## tetragonal Zn3MnLa2Ge4 (P-4m2)
DFT (r2SCAN) results
mean atomic volume: 19.9 Å³ per atom

## tetragonal Sn3Pd4Ca2Sb (P-4m2)
DFT (r2SCAN) results
mean atomic volume: 22.5 Å³ per atom

## EuNiAl4Si2 (P4/mmm)
DFT (r2SCAN) results
mean atomic volume: 17.2 Å³ per atom

## V6Cr5Fe (Immm)
DFT (r2SCAN) results
mean atomic volume: 12.6 Å³ per atom